Relaxed structures from a DFT study of Na on Sn's site in Zn2SnO4 (P4122)

They can include metastable forms and reference structures, such as a clean host or a free molecule. Learned potentials proposed many of the starting structures, and made any amorphous part.

A periodic cell (NaO160Sn39Zn80, charge -2, atomic moments summing to 0.9 μB), relaxed in r2SCAN:
280
Lattice="6.133 12.266 -8.6148 6.133 12.266 8.6148 12.266 -6.133 -8.6148" pbc="T T T"
Zn 17.052 6.137 -15.075
O 18.348 7.697 -15.087
O 16.81 3.201 -12.999
O 16.832 6.072 -12.964
O 16.815 9.339 -12.995
Sn 15.333 4.704 -12.922
O 13.829 6.074 -12.873
Zn 18.405 10.893 -12.915
O 13.851 9.33 -12.844
O 19.963 9.356 -12.822
Zn 16.85 7.693 -11.844
O 15.188 4.562 -10.851
O 12.324 10.679 -10.853
O 15.187 10.686 -10.851
Zn 13.648 -0.018 -10.761
Sn 13.697 3.065 -10.773
O 12.324 4.566 -10.827
Zn 13.642 6.13 -10.768
Sn 13.7 9.193 -10.774
Sn 19.833 9.208 -10.765
O 18.454 10.708 -10.806
Zn 19.782 12.27 -10.765
O 12.325 1.568 -10.721
O 15.196 1.595 -10.685
O 12.325 7.692 -10.721
O 15.195 7.709 -10.683
O 18.456 7.706 -10.7
O 18.461 13.842 -10.713
O 21.33 13.855 -10.68
Zn 10.709 4.565 -9.696
Zn 16.835 4.582 -9.684
Zn 10.715 10.692 -9.7
Zn 16.831 10.714 -9.692
O 13.656 -3.112 -8.714
O 13.827 0.087 -8.664
O 13.842 2.944 -8.703
O 13.828 6.198 -8.668
O 7.71 9.027 -8.697
O 13.838 9.07 -8.701
O 7.605 12.187 -8.702
O 13.783 12.343 -8.682
O 19.963 12.338 -8.664
O 19.976 15.201 -8.696
Zn 12.401 -4.717 -8.58
O 10.707 0.053 -8.562
Zn 12.266 1.38 -8.618
Sn 15.332 1.443 -8.613
O 10.703 6.175 -8.561
O 16.829 6.202 -8.557
Sn 9.2 7.548 -8.616
Zn 12.26 7.515 -8.612
Zn 18.401 7.519 -8.602
Sn 15.326 7.574 -8.611
O 16.809 12.332 -8.567
Zn 18.386 13.647 -8.62
Zn 12.133 13.68 -8.649
Sn 15.299 13.701 -8.615
Sn 21.468 13.71 -8.614
O 10.691 2.922 -8.531
O 10.693 9.025 -8.531
O 16.815 9.066 -8.532
O 10.793 12.186 -8.527
O 16.819 15.187 -8.537
Zn 13.814 -1.579 -7.564
Zn 7.694 4.564 -7.541
Zn 13.825 4.58 -7.536
Zn 7.684 10.694 -7.528
Zn 13.776 10.737 -7.535
Zn 19.957 10.714 -7.531
Zn 19.962 16.845 -7.534
O 9.349 -4.56 -6.539
Sn 10.85 -3.065 -6.455
Zn 10.893 0 -6.457
O 9.34 1.575 -6.547
O 12.209 1.571 -6.51
O 15.465 1.596 -6.542
Sn 10.835 3.065 -6.461
Zn 10.886 6.134 -6.458
Zn 17.031 6.14 -6.456
O 6.073 7.697 -6.513
O 9.341 7.691 -6.543
O 12.205 7.697 -6.509
O 15.465 7.713 -6.546
O 18.341 7.712 -6.51
Sn 4.698 9.197 -6.455
Sn 10.827 9.202 -6.46
Sn 16.958 9.207 -6.461
Zn 10.772 12.314 -6.502
Zn 17.008 12.27 -6.465
O 12.215 13.821 -6.513
O 15.467 13.84 -6.547
O 18.336 13.837 -6.522
O 21.6 13.852 -6.547
Sn 10.793 15.309 -6.501
Sn 16.956 15.331 -6.469
Zn 17.013 18.392 -6.464
O 9.339 -1.579 -6.372
O 12.2 -1.548 -6.378
O 9.341 4.548 -6.379
O 12.206 4.567 -6.406
O 15.468 4.559 -6.376
O 9.308 10.646 -6.356
O 6.074 10.683 -6.374
O 12.189 10.7 -6.38
O 15.451 10.689 -6.384
O 18.326 10.712 -6.424
O 9.41 13.83 -6.37
O 12.198 16.835 -6.367
O 15.462 16.817 -6.382
O 18.336 16.83 -6.415
O 21.606 16.823 -6.375
Zn 7.687 1.554 -5.387
Zn 13.828 1.555 -5.38
Zn 7.695 7.692 -5.385
Zn 13.822 7.696 -5.379
Zn 7.755 13.826 -5.402
Zn 13.796 13.815 -5.398
Zn 19.951 13.827 -5.387
Zn 19.968 19.956 -5.394
O 4.568 3.219 -4.405
O 10.693 3.204 -4.39
O 16.82 3.211 -4.389
O 4.567 6.083 -4.374
O 10.702 6.067 -4.357
O 16.825 6.082 -4.371
O 10.678 9.318 -4.384
O 16.806 9.331 -4.399
O 16.834 12.205 -4.374
O 10.71 15.511 -4.37
O 16.826 15.468 -4.398
O 16.829 18.331 -4.364
O 10.692 18.358 -4.351
Zn 6.134 -1.384 -4.32
Sn 9.201 -1.431 -4.306
O 7.698 -0.065 -4.262
O 10.698 -0.054 -4.35
Sn 9.198 4.697 -4.309
Sn 15.335 4.705 -4.304
Zn 6.128 4.753 -4.314
Zn 12.267 4.755 -4.303
O 7.703 6.072 -4.262
O 13.83 6.074 -4.252
Sn 9.199 10.828 -4.293
Sn 15.336 10.83 -4.307
Zn 6.134 10.886 -4.292
Zn 12.265 10.898 -4.316
Zn 18.413 10.882 -4.305
O 10.708 12.175 -4.312
O 19.975 12.227 -4.262
Sn 9.202 16.966 -4.311
Zn 12.25 17.006 -4.313
Sn 15.327 16.955 -4.312
Zn 18.397 17.019 -4.313
O 13.835 -0.047 -4.237
O 7.721 3.199 -4.234
O 13.845 3.21 -4.219
O 7.708 9.326 -4.209
O 13.843 9.335 -4.218
O 19.953 9.384 -4.246
O 7.693 12.195 -4.228
O 13.843 12.206 -4.242
O 13.859 15.454 -4.218
O 19.973 15.479 -4.229
O 13.831 18.33 -4.25
Zn 10.702 13.84 -3.27
Zn 4.512 1.555 -3.211
Zn 10.701 1.56 -3.221
Zn 4.572 7.683 -3.226
Zn 10.711 7.686 -3.226
Zn 16.871 7.691 -3.218
Zn 16.843 13.815 -3.24
Zn 10.713 19.964 -3.228
Zn 16.836 19.953 -3.234
Zn 7.479 0 -2.155
O 2.855 1.565 -2.245
Sn 7.551 3.063 -2.159
Sn 13.707 3.074 -2.15
O 9.065 4.549 -2.245
O 2.945 4.592 -2.239
O 6.202 4.58 -2.236
O 12.331 4.571 -2.201
O 15.209 4.56 -2.232
Zn 7.508 6.128 -2.155
O 6.189 10.697 -2.193
O 9.058 10.673 -2.218
O 12.334 10.691 -2.197
O 15.207 10.681 -2.235
O 18.466 10.705 -2.25
Zn 7.509 12.271 -2.152
Zn 13.646 12.261 -2.158
Sn 13.7 15.325 -2.157
O 9.058 16.835 -2.226
O 12.334 16.831 -2.196
O 15.2 16.811 -2.239
Zn 13.642 18.398 -2.159
Sn 13.706 21.469 -2.154
O 6.185 1.561 -2.141
O 9.053 1.574 -2.076
Zn 13.659 6.133 -2.148
O 6.19 7.697 -2.096
O 9.059 7.7 -2.067
O 12.333 7.693 -2.098
O 15.198 7.703 -2.07
O 18.45 7.69 -2.103
Sn 7.562 9.194 -2.144
Sn 13.71 9.196 -2.149
Sn 19.872 9.179 -2.115
O 12.323 13.83 -2.103
O 15.202 13.839 -2.07
O 9.06 13.851 -2.067
O 12.328 19.966 -2.098
O 15.195 19.958 -2.073
Zn 4.587 4.551 -1.052
Zn 10.702 4.565 -1.08
Zn 16.89 4.606 -1.078
Zn 10.713 10.703 -1.077
Zn 16.891 10.689 -1.086
Zn 10.708 16.844 -1.081
O 7.732 2.943 -0.1
O 7.698 6.182 -0.051
O 13.848 9.047 -0.08
O 7.713 9.051 -0.076
O 7.698 12.327 -0.052
O 13.835 12.319 -0.056
O 7.712 15.199 -0.079
O 13.853 15.184 -0.086
O 13.833 18.442 -0.055
Na 3.066 1.497 -0.001
O 4.568 6.217 0.049
O 10.709 6.186 0.048
O 13.859 6.192 -0.049
Zn 6.133 7.505 0.006
Zn 12.281 7.504 0
Sn 9.2 7.551 0
Sn 15.367 7.567 -0.001
Zn 12.267 13.64 -0.008
Sn 9.2 13.7 0
Sn 15.339 13.687 -0.003
Zn 12.272 19.778 0
O 4.744 3.018 0.098
O 16.884 6.211 0.067
O 10.69 9.047 0.077
O 4.551 9.076 0.088
O 16.802 9.077 0.1
O 10.699 12.323 0.054
O 10.69 15.195 0.081
O 10.7 18.467 0.05
O 10.69 21.341 0.087
Zn 7.64 4.555 1.085
Zn 7.69 10.707 1.08
Zn 13.838 10.696 1.072
Zn 4.747 6.116 2.149
O 6.071 7.698 2.102
O 9.341 7.698 2.068
O 12.21 7.687 2.096
Sn 10.838 9.19 2.144
O 9.338 13.849 2.068
O 12.21 13.834 2.087
O 3.189 4.59 2.24
Sn 4.701 9.2 2.158
O 6.071 10.7 2.203
O 9.344 10.671 2.22
O 12.213 10.689 2.192
Zn 10.892 12.264 2.153
Sn 10.831 15.335 2.153
O 9.342 16.832 2.228
O 12.211 16.832 2.195
Zn 10.886 18.396 2.152
Zn 7.688 7.679 3.231
Zn 7.697 13.845 3.272
O 10.692 9.322 4.208
O 10.708 12.192 4.229
Sn 9.2 10.826 4.294
Zn 6.137 10.907 4.322
O 7.695 12.179 4.313
Sn 9.198 16.966 4.313
O 7.721 9.318 4.386
O 9.092 10.648 6.358
O 6.21 10.701 6.381
Zn 7.626 12.315 6.505

A periodic cell (NaO160Sn39Zn80, atomic moments summing to 0.9 μB), relaxed in r2SCAN:
280
Lattice="6.133 12.266 -8.6148 6.133 12.266 8.6148 12.266 -6.133 -8.6148" pbc="T T T"
O 18.368 7.718 -15.151
Zn 17.065 6.155 -15.091
O 16.835 3.221 -13.014
O 16.851 6.084 -12.987
O 16.8 9.342 -12.98
Sn 15.344 4.717 -12.929
O 13.837 6.082 -12.869
Zn 18.396 10.903 -12.905
O 13.828 9.348 -12.829
O 19.96 9.346 -12.827
Zn 16.845 7.69 -11.837
O 15.2 4.569 -10.861
Zn 13.645 -0.001 -10.77
Sn 13.708 3.071 -10.78
O 12.332 4.571 -10.835
Zn 13.644 6.134 -10.77
Sn 13.703 9.198 -10.763
Sn 19.826 9.208 -10.764
O 12.304 10.691 -10.806
O 15.167 10.704 -10.833
O 18.45 10.708 -10.81
Zn 19.778 12.271 -10.762
O 12.329 1.578 -10.727
O 15.2 1.596 -10.69
O 12.316 7.707 -10.713
O 15.19 7.714 -10.679
O 18.45 7.707 -10.701
O 18.463 13.844 -10.71
O 21.331 13.853 -10.683
Zn 10.669 10.409 -9.849
Zn 10.718 4.549 -9.706
Zn 16.834 4.585 -9.68
Zn 16.833 10.707 -9.692
O 13.621 -3.08 -8.733
O 13.827 0.093 -8.673
O 13.846 2.95 -8.708
O 13.83 6.197 -8.667
O 7.717 8.981 -8.712
O 13.831 9.078 -8.691
O 19.966 12.337 -8.664
O 13.738 12.392 -8.662
O 19.985 15.201 -8.695
Zn 12.224 -4.487 -8.65
O 10.709 0.063 -8.559
Zn 12.268 1.393 -8.62
Sn 15.331 1.451 -8.615
O 16.827 6.205 -8.557
Sn 9.202 7.491 -8.615
Zn 12.269 7.494 -8.607
Zn 18.397 7.524 -8.604
Sn 15.326 7.575 -8.606
O 8.517 11.889 -8.597
O 9.879 11.889 -8.635
O 16.811 12.323 -8.567
Zn 18.395 13.647 -8.617
Sn 15.325 13.7 -8.626
Sn 21.47 13.71 -8.619
Zn 12.302 13.901 -8.578
O 10.693 2.923 -8.53
O 10.717 6.15 -8.55
O 10.687 8.98 -8.518
O 16.808 9.068 -8.53
O 16.831 15.183 -8.54
Zn 13.785 -1.543 -7.553
Zn 7.691 4.547 -7.534
Zn 13.833 4.576 -7.533
Zn 19.955 10.716 -7.534
Zn 13.78 10.755 -7.541
Zn 19.964 16.837 -7.531
Zn 7.727 10.411 -7.383
O 15.463 13.844 -6.558
O 21.608 13.857 -6.551
O 9.351 -4.557 -6.53
Zn 10.885 0.01 -6.452
O 9.341 1.578 -6.544
O 12.21 1.573 -6.509
O 15.466 1.598 -6.539
Sn 10.838 3.069 -6.461
Zn 17.033 6.138 -6.459
O 6.085 7.716 -6.523
O 9.333 7.702 -6.544
O 12.216 7.711 -6.503
O 15.466 7.711 -6.54
O 18.333 7.715 -6.514
Sn 4.696 9.204 -6.467
Sn 16.951 9.209 -6.461
O 12.106 10.782 -6.467
Zn 17.012 12.272 -6.466
O 12.196 13.807 -6.53
O 18.338 13.834 -6.522
Sn 10.786 15.333 -6.476
Sn 16.961 15.331 -6.47
Zn 17.018 18.39 -6.467
Sn 10.829 -3.055 -6.428
O 9.324 -1.572 -6.354
O 12.186 -1.547 -6.367
O 9.345 4.555 -6.381
O 12.218 4.567 -6.399
O 15.476 4.564 -6.369
Zn 10.909 6.129 -6.446
Sn 10.833 9.192 -6.439
O 6.093 10.698 -6.423
O 15.438 10.69 -6.386
O 18.323 10.709 -6.42
O 9.421 13.807 -6.4
O 12.202 16.834 -6.358
O 15.467 16.818 -6.382
O 18.342 16.828 -6.414
O 21.628 16.843 -6.388
O 9.332 10.637 -6.288
Zn 10.778 12.356 -6.318
Zn 7.689 1.552 -5.392
Zn 13.826 1.562 -5.378
Zn 7.689 7.676 -5.368
Zn 13.834 7.694 -5.369
Zn 7.751 13.821 -5.397
Zn 13.811 13.818 -5.397
Zn 19.955 13.829 -5.39
Zn 19.962 19.965 -5.38
O 4.564 3.212 -4.4
O 10.698 3.208 -4.39
O 16.843 3.225 -4.378
O 4.573 6.089 -4.38
O 10.708 6.073 -4.361
O 16.845 6.077 -4.354
O 10.715 9.325 -4.364
O 16.799 9.332 -4.397
O 16.826 12.21 -4.379
O 10.695 15.501 -4.373
O 16.826 15.466 -4.401
O 16.836 18.324 -4.37
O 10.686 18.35 -4.357
Zn 6.126 -1.38 -4.323
Sn 9.187 -1.416 -4.29
O 10.687 -0.049 -4.342
Sn 9.206 4.698 -4.313
Sn 15.342 4.708 -4.301
Zn 6.129 4.754 -4.317
Zn 12.275 4.752 -4.298
O 7.705 6.066 -4.259
Sn 15.329 10.837 -4.311
Zn 6.138 10.891 -4.288
Zn 12.271 10.881 -4.298
Zn 18.409 10.894 -4.317
O 10.71 12.178 -4.265
O 13.823 12.203 -4.261
O 19.977 12.226 -4.262
Sn 9.189 16.97 -4.306
Zn 12.25 17.01 -4.305
Sn 15.331 16.952 -4.313
Zn 18.407 17.014 -4.32
O 7.675 -0.053 -4.236
O 13.827 -0.045 -4.237
O 7.721 3.197 -4.239
O 13.858 3.214 -4.214
O 13.84 6.078 -4.244
O 7.71 9.325 -4.204
O 13.824 9.35 -4.227
O 19.961 9.375 -4.245
Sn 9.208 10.811 -4.234
O 7.704 12.189 -4.232
O 13.854 15.454 -4.224
O 19.991 15.485 -4.238
O 13.836 18.332 -4.248
Zn 16.844 19.932 -3.254
Zn 4.511 1.551 -3.215
Zn 10.71 1.569 -3.222
Zn 4.572 7.694 -3.234
Zn 10.717 7.677 -3.212
Zn 16.855 7.694 -3.222
Zn 16.844 13.819 -3.24
Zn 10.7 13.859 -3.224
Zn 10.698 19.959 -3.24
O 9.073 4.548 -2.251
O 18.457 10.709 -2.262
O 2.839 1.548 -2.215
Sn 7.564 3.067 -2.179
O 2.954 4.581 -2.242
O 6.209 4.577 -2.24
O 12.339 4.573 -2.202
O 15.225 4.563 -2.227
Zn 7.515 6.13 -2.155
O 6.187 10.698 -2.193
O 9.052 10.668 -2.187
O 12.334 10.697 -2.186
O 15.197 10.691 -2.243
Zn 13.645 12.267 -2.156
Sn 13.704 15.328 -2.156
O 9.053 16.831 -2.228
O 12.329 16.83 -2.203
O 15.201 16.814 -2.241
Zn 13.636 18.392 -2.171
Sn 13.7 21.459 -2.175
Zn 7.464 0.017 -2.138
O 6.157 1.575 -2.073
O 9.046 1.569 -2.079
Sn 13.712 3.075 -2.147
Zn 13.664 6.133 -2.147
O 6.184 7.691 -2.098
O 9.057 7.702 -2.068
O 12.341 7.691 -2.096
O 15.205 7.718 -2.06
O 18.466 7.68 -2.087
Sn 7.55 9.188 -2.134
Sn 13.706 9.201 -2.146
Sn 19.873 9.208 -2.143
Zn 7.497 12.274 -2.143
O 12.328 13.833 -2.099
O 15.2 13.838 -2.073
O 9.053 13.85 -2.066
O 12.321 19.977 -2.111
O 15.206 19.969 -2.072
Zn 4.605 4.584 -1.063
Zn 10.71 4.564 -1.082
Zn 16.887 4.626 -1.072
Zn 10.72 10.705 -1.058
Zn 16.872 10.734 -1.105
Zn 10.705 16.84 -1.08
O 7.77 2.977 -0.103
O 7.696 6.188 -0.052
O 7.706 9.045 -0.073
O 13.836 9.05 -0.075
O 7.694 12.334 -0.052
O 13.838 12.321 -0.054
O 7.709 15.201 -0.079
O 13.852 15.183 -0.087
O 13.822 18.417 -0.067
Na 3.06 1.724 0.001
O 10.707 6.182 0.048
O 13.864 6.184 -0.048
O 16.927 6.268 0.047
Zn 6.129 7.506 0.008
Zn 12.276 7.496 -0.005
Sn 9.201 7.552 -0.001
Sn 15.34 7.573 0.013
Zn 12.27 13.643 -0.005
Sn 9.199 13.704 0
Sn 15.338 13.692 -0.002
O 10.701 18.466 0.049
Zn 12.264 19.761 -0.013
O 4.77 3.045 0.115
O 4.562 6.217 0.059
O 10.696 9.041 0.073
O 4.553 9.076 0.087
O 16.757 9.121 0.108
O 10.701 12.331 0.054
O 10.69 15.197 0.081
O 10.699 21.35 0.076
Zn 7.656 4.59 1.102
Zn 7.68 10.707 1.058
Zn 13.835 10.704 1.073
O 6.067 7.696 2.103
O 9.346 7.698 2.068
O 12.22 7.683 2.096
Sn 10.851 9.183 2.134
Zn 10.899 12.268 2.144
O 9.343 13.847 2.067
O 12.211 13.836 2.091
Zn 10.891 18.403 2.149
O 3.171 4.574 2.24
Zn 4.745 6.124 2.153
Sn 4.702 9.201 2.156
O 6.07 10.701 2.191
O 9.348 10.664 2.187
O 12.211 10.692 2.195
Sn 10.834 15.336 2.152
O 9.342 16.831 2.228
O 12.209 16.837 2.201
Zn 7.687 7.67 3.218
Zn 7.696 13.863 3.224
O 10.689 9.32 4.203
Sn 9.19 10.809 4.233
O 10.694 12.186 4.234
Zn 6.131 10.886 4.302
O 7.691 12.181 4.264
Sn 9.205 16.975 4.304
O 7.685 9.324 4.365
O 9.066 10.639 6.287
Zn 7.621 12.36 6.317
O 6.295 10.786 6.468

A periodic cell (NaO160Sn39Zn80, charge +2, atomic moments summing to 0.9 μB), relaxed in r2SCAN with forces of up to 0.12 eV/Å left:
280
Lattice="6.133 12.266 -8.6148 6.133 12.266 8.6148 12.266 -6.133 -8.6148" pbc="T T T"
O 18.258 7.625 -15.053
Zn 16.937 6.119 -15.039
O 16.801 3.206 -13
O 16.809 6.07 -12.958
O 16.805 9.34 -12.985
Sn 15.309 4.7 -12.907
O 13.816 6.077 -12.859
Zn 18.391 10.899 -12.9
O 13.842 9.34 -12.837
O 19.977 9.34 -12.848
Zn 16.829 7.691 -11.831
Zn 13.646 -0.002 -10.775
Sn 13.684 3.067 -10.777
O 12.315 4.568 -10.828
O 15.18 4.558 -10.845
Zn 13.633 6.131 -10.758
Sn 13.691 9.195 -10.77
Sn 19.826 9.191 -10.781
O 12.323 10.694 -10.849
O 15.172 10.707 -10.839
O 18.455 10.699 -10.822
Zn 19.772 12.266 -10.774
O 12.32 1.561 -10.726
O 15.186 1.587 -10.694
O 12.314 7.699 -10.708
O 15.18 7.717 -10.677
O 18.452 7.694 -10.72
O 18.456 13.833 -10.717
O 21.325 13.845 -10.688
Zn 10.704 4.556 -9.703
Zn 16.833 4.589 -9.69
Zn 10.752 10.64 -9.676
Zn 16.838 10.713 -9.698
Zn 12.057 -4.73 -8.704
O 13.819 0.139 -8.68
O 13.843 2.959 -8.707
O 13.826 6.205 -8.661
O 7.726 9.025 -8.686
O 13.825 9.079 -8.692
O 19.951 12.327 -8.675
O 13.803 12.372 -8.671
O 19.971 15.191 -8.698
O 10.701 0.056 -8.565
Zn 12.245 1.421 -8.628
Sn 15.342 1.476 -8.628
O 16.822 6.202 -8.566
Sn 9.209 7.511 -8.625
Zn 12.265 7.505 -8.611
Zn 18.393 7.513 -8.626
Sn 15.325 7.578 -8.607
O 16.814 12.332 -8.572
Zn 18.392 13.65 -8.617
Zn 12.229 13.699 -8.604
Sn 15.335 13.725 -8.621
Sn 21.456 13.694 -8.624
O 10.688 2.923 -8.531
O 10.711 6.16 -8.547
O 10.684 9.01 -8.517
O 16.807 9.07 -8.54
O 16.829 15.199 -8.536
O 10.946 12.115 -8.446
Zn 13.798 10.739 -7.552
Zn 19.949 10.702 -7.552
Zn 7.696 4.558 -7.542
Zn 13.825 4.587 -7.532
Zn 19.929 16.833 -7.542
Zn 13.813 -1.224 -7.328
Zn 7.652 10.164 -7.162
O 9.334 1.575 -6.551
O 9.305 -4.555 -6.539
Zn 10.85 0.01 -6.455
O 12.204 1.555 -6.512
O 15.467 1.589 -6.549
Sn 10.835 3.06 -6.458
Zn 10.893 6.114 -6.453
Zn 17.024 6.134 -6.469
O 6.088 7.739 -6.525
O 9.307 7.713 -6.549
O 12.205 7.697 -6.5
O 15.466 7.712 -6.539
O 18.325 7.706 -6.535
Sn 16.953 9.206 -6.472
Zn 10.845 12.282 -6.456
Zn 17.008 12.274 -6.47
O 12.238 13.824 -6.523
O 15.473 13.845 -6.549
O 18.33 13.836 -6.523
O 21.585 13.829 -6.548
Sn 10.795 15.302 -6.49
Sn 16.96 15.337 -6.461
Zn 17.004 18.397 -6.465
Sn 10.812 -3.073 -6.427
O 9.327 -1.582 -6.372
O 12.173 -1.559 -6.376
O 9.339 4.55 -6.376
O 12.211 4.56 -6.398
O 15.476 4.563 -6.368
Sn 4.642 9.18 -6.446
Sn 10.824 9.172 -6.45
O 9.316 10.648 -6.357
O 6.023 10.692 -6.389
O 12.161 10.733 -6.397
O 15.446 10.691 -6.382
O 18.322 10.71 -6.427
O 9.442 13.741 -6.405
O 12.186 16.821 -6.39
O 15.459 16.819 -6.38
O 18.329 16.837 -6.406
O 21.585 16.833 -6.375
Zn 7.684 1.559 -5.396
Zn 13.822 1.58 -5.376
Zn 13.831 7.687 -5.378
Zn 7.734 13.813 -5.405
Zn 13.836 13.831 -5.382
Zn 19.933 13.829 -5.385
Zn 19.923 19.957 -5.368
Zn 7.68 7.644 -5.347
O 10.687 -0.056 -4.353
O 4.549 3.211 -4.407
O 10.688 3.202 -4.39
O 16.844 3.224 -4.376
O 4.584 6.095 -4.394
O 10.692 6.071 -4.365
O 10.692 9.332 -4.385
O 16.815 9.338 -4.395
O 10.722 12.19 -4.384
O 16.833 12.209 -4.367
O 10.708 15.485 -4.393
O 16.815 15.476 -4.393
O 16.822 18.343 -4.366
Zn 6.13 -1.381 -4.318
Sn 9.19 -1.426 -4.3
O 13.835 -0.06 -4.267
Zn 6.128 4.739 -4.313
Sn 9.198 4.685 -4.303
Sn 15.342 4.711 -4.298
Zn 12.265 4.756 -4.305
O 16.854 6.078 -4.341
O 19.964 9.368 -4.313
Sn 9.203 10.824 -4.274
Sn 15.334 10.838 -4.312
Zn 6.106 10.901 -4.27
Zn 12.275 10.87 -4.28
Zn 18.4 10.906 -4.334
O 7.695 12.183 -4.253
O 13.828 12.207 -4.255
O 19.966 12.216 -4.258
Sn 9.214 16.964 -4.285
Zn 12.259 17.003 -4.322
Sn 15.324 16.969 -4.309
Zn 18.384 17.026 -4.308
O 13.821 18.344 -4.252
O 10.701 18.35 -4.35
O 7.687 -0.051 -4.248
O 7.704 3.191 -4.225
O 13.854 3.217 -4.221
O 7.694 6.052 -4.243
O 13.838 6.08 -4.244
O 7.709 9.33 -4.233
O 13.826 9.35 -4.231
O 13.848 15.47 -4.222
O 19.964 15.476 -4.23
Zn 10.712 13.839 -3.253
Zn 4.519 1.561 -3.226
Zn 10.7 1.561 -3.227
Zn 4.568 7.688 -3.226
Zn 10.7 7.676 -3.22
Zn 16.814 7.702 -3.241
Zn 16.835 13.831 -3.239
Zn 16.841 19.949 -3.235
Zn 10.709 19.961 -3.228
O 2.956 4.558 -2.274
Sn 19.897 9.188 -2.271
Zn 7.505 -0.002 -2.162
O 2.815 1.523 -2.199
Sn 7.556 3.067 -2.158
Sn 13.699 3.068 -2.154
O 9.059 4.548 -2.238
O 6.189 4.564 -2.227
O 12.325 4.568 -2.211
O 15.201 4.556 -2.23
Zn 13.637 6.133 -2.157
Sn 7.556 9.188 -2.152
Sn 13.699 9.205 -2.153
O 6.188 10.692 -2.203
O 9.062 10.676 -2.225
O 12.322 10.707 -2.211
O 15.198 10.683 -2.242
O 18.485 10.665 -2.225
Zn 13.652 12.277 -2.159
Sn 13.695 15.339 -2.156
O 9.054 16.821 -2.225
O 12.324 16.844 -2.213
O 15.189 16.829 -2.238
Zn 13.629 18.415 -2.176
O 6.157 1.551 -2.074
O 9.042 1.575 -2.076
Zn 7.504 6.123 -2.148
O 6.184 7.691 -2.1
O 9.05 7.702 -2.072
O 12.327 7.703 -2.104
O 15.198 7.719 -2.051
Zn 7.502 12.263 -2.149
O 9.062 13.836 -2.092
O 12.324 13.834 -2.114
O 15.192 13.846 -2.076
O 12.332 20.018 -2.093
O 15.193 19.995 -2.068
Sn 13.721 21.503 -2.135
O 18.468 7.716 -2.044
Zn 4.6 4.555 -1.054
Zn 10.703 4.576 -1.084
Zn 16.84 4.552 -1.088
Zn 10.709 10.7 -1.063
Zn 16.858 10.722 -1.096
Zn 10.71 16.835 -1.08
Na 3.214 1.25 -0.072
O 7.724 2.938 -0.093
O 1.709 3.408 -0.14
O 7.681 6.183 -0.053
O 13.808 6.185 -0.057
O 7.7 9.052 -0.085
O 13.822 9.074 -0.081
O 7.699 12.326 -0.062
O 13.831 12.323 -0.065
O 7.712 15.188 -0.096
O 13.845 15.188 -0.089
O 13.821 18.441 -0.068
O 10.684 6.188 0.05
Zn 6.128 7.508 0.004
Zn 12.233 7.508 -0.013
Sn 9.181 7.555 0.001
Sn 15.27 7.575 0.022
O 10.705 12.322 0.045
Zn 12.265 13.645 -0.015
Sn 9.205 13.695 -0.023
Sn 15.331 13.695 -0.008
O 10.698 18.461 0.047
Zn 12.253 19.76 -0.018
O 4.731 2.947 0.08
O 4.551 6.198 0.053
O 16.809 6.183 0.06
O 10.679 9.049 0.078
O 4.565 9.074 0.082
O 16.81 9.06 0.103
O 10.695 15.19 0.068
O 10.682 21.327 0.092
O 1.422 2.304 0.618
Zn 7.66 4.568 1.089
Zn 7.689 10.709 1.066
Zn 13.815 10.722 1.08
O 9.351 13.842 2.045
O 6.071 7.7 2.105
O 9.329 7.711 2.07
O 12.197 7.693 2.091
Sn 10.83 9.195 2.146
Zn 10.89 12.267 2.142
O 12.21 13.83 2.083
Sn 10.838 15.331 2.138
Zn 10.911 18.396 2.133
Zn 4.764 6.13 2.158
Sn 4.701 9.2 2.158
O 6.067 10.698 2.188
O 9.341 10.68 2.222
O 12.203 10.697 2.209
O 9.346 16.828 2.206
O 12.213 16.833 2.199
O 3.206 4.57 2.259
Zn 7.687 7.694 3.235
Zn 7.698 13.839 3.154
O 10.683 9.33 4.223
O 7.69 12.184 4.247
O 10.701 12.21 4.243
Sn 9.218 10.827 4.287
Zn 6.134 10.864 4.275
Sn 9.214 16.997 4.266
O 7.708 9.356 4.412
Zn 7.564 12.354 6.243
O 9.071 10.735 6.399
O 6.274 10.806 6.494
